tetragonal LiPdH (#123) was studied in r2SCAN, where its E_f equals -0.42 eV/atom.

Within r2SCAN, NbMoBeB2 (Cmcm) is found to have an E_f of -0.54 eV/atom.

rhombohedral ScRh₃Ir₂ (#166) was studied in r2SCAN, where its E_f equals -0.47 eV/atom.

Within optB86b-vdW, anti-K2NiF4-type K₄OBr₂ is found to have an E_f of -1.56 eV/atom.